Computed values

At the r²SCAN level, KBa4B3N6 (space group Im-3m, no. 229) shows an electron effective mass of 0.43 mₑ.
According to r²SCAN, MgAm2(BO3)2 (space group C2/m, no. 12) has an electron effective mass of 1.00 mₑ.
At the r²SCAN level, Na2AgF6 (space group P21/c) shows an electron effective mass of 47.00 mₑ.
According to r²SCAN, Li3RuO4 (space group P2/c, no. 13) has an electron effective mass of 11.00 mₑ.
At the r²SCAN level, Ba2BiGaO6 (space group R-3m, no. 166) shows an electron effective mass of 0.28 mₑ.
According to r²SCAN, Rb2ZnGe2O6 (space group C2221, no. 20) has an electron effective mass of 0.41 mₑ.
According to r²SCAN+U, WP4O12 (space group C2/c) has an electron effective mass of 15.00 mₑ.
According to r²SCAN, BaGaNpO6 (space group P312, no. 149) has an electron effective mass of 39.00 mₑ.
At the r²SCAN level, Hf2Ni2InSb (space group I-42d, no. 122) shows an electron effective mass of 0.56 mₑ.
At the r²SCAN+rVV10 level, Cs2LaNdSe4 (space group P2/m, no. 10) shows an electron effective mass of 0.56 mₑ.
At the r²SCAN+U+rVV10 level, LiFe2I2Br6 (space group P-1) shows an electron effective mass of 1.70 mₑ.
According to r²SCAN, Na4GaIr3S8 (space group R-3m, no. 166) has an electron effective mass of 0.47 mₑ.
According to r²SCAN, Rb4CeO4 (space group P-1, no. 2) has an electron effective mass of 4.10 mₑ.
At the r²SCAN level, Cu2ZnTiS4 (space group I-42m, no. 121) shows an electron effective mass of 1.30 mₑ.
At the r²SCAN+rVV10 level, In2SnBr2Cl2 (space group C2/m, no. 12) shows an electron effective mass of 0.55 mₑ.
At the r²SCAN+rVV10 level, RbNaAl2Br8 (space group R-3, no. 148) shows an electron effective mass of 0.37 mₑ.
At the r²SCAN+rVV10 level, Ba8PN3Br4 (space group R-3m, no. 166) shows an electron effective mass of 0.60 mₑ.
At the r²SCAN level, Li2TaNbO4 (space group P-6m2, no. 187) shows an electron effective mass of 3.10 mₑ.
At the r²SCAN level, Na3Cd2OsO6 (space group C2/m, no. 12) shows an electron effective mass of 2.10 mₑ.
According to r²SCAN+rVV10, Ba2CrSe4 (space group Pnma, no. 62) has an electron effective mass of 1.60 mₑ.
At the r²SCAN level, BaPt4P6 (space group C2/c, no. 15) shows an electron effective mass of 0.30 mₑ.
At the r²SCAN+rVV10 level, (NH4)2OsBr6 (space group I4/mmm) shows an electron effective mass of 4.80 mₑ.
At the r²SCAN level, ScOsO4 (space group P21/c) shows an electron effective mass of 2.00 mₑ.
At the r²SCAN+rVV10 level, K3Br2Cl (space group P-3m1) shows an electron effective mass of 0.41 mₑ.
According to r²SCAN, Li3MnTi2S6 (space group C2/m, no. 12) has an electron effective mass of 1.40 mₑ.
According to r²SCAN+rVV10, C18H16Cl2N2O10 (space group P-1, no. 2) has an electron effective mass of 6.10 mₑ.
According to r²SCAN+U+rVV10, AgCrBr4 (space group P2/m, no. 10) has an electron effective mass of 2.80 mₑ.
According to r²SCAN+rVV10, C2H5Cl (space group P21/c, no. 14) has an electron effective mass of 3.30 mₑ.
At the r²SCAN+U level, Mn3Fe2Nb(PO4)6 (space group P1, no. 1) shows an electron effective mass of 1.40 mₑ.
At the r²SCAN level, Nd3IrO7 (space group Pm, no. 6) shows an electron effective mass of 15.00 mₑ.
According to r²SCAN, NaMgIrO4 (space group Imma, no. 74) has an electron effective mass of 11.00 mₑ.
At the r²SCAN+rVV10 level, BI3 (boron triiodide) (space group P63/m, no. 176) shows an electron effective mass of 2.10 mₑ.